{"compound": "hexagonal MgB₂", "system": "Co at the Mg position, 1 in every 8 substituted", "method": "PBEsol+DMFT", "maximum PM-phase persistent d-shell moment [μB]": 0.267, "max. instantaneous d moment [μB]": 1.493}
{"compound": "rhombohedral Ba₆Ga₅O", "space_group": "R3̄c, No. 167", "method": "HISS", "remark": "doubtful: the average over energy may be far from the value at the Fermi level itself, and can even change the other way", "DOS within ~0.4 eV of EF [states/eV per atom]": 0.402}